DFT results

compound  space group  case  theory  remark  result
PdPb2Cl6 (001) surface  No. 14  12.1 Å slab  rev-vdW-DF2  -  ionization potential 6.37 eV
HfZr3S6Se2  P2/m  Ta substituting for Zr (site 3 of 3), 1 in 6  r2SCAN+D3(BJ)-ATM  doubtful: the moment doesn't fit the electron count, so bands are partly filled on this k-mesh  calculated widest gap near the Fermi level 0.399 eV; calculated gap between filled and empty levels 0.000 eV
Zr3TiMo2N6  C2/m  (100) surface, 15.5 Å film  PBEsol  -  density of states within about 0.2 eV of the Fermi level 0.625 states/eV per atom
FeTiAs  No. 189  -  PBEsol+DMFT  -  calculated band gap 0.00 eV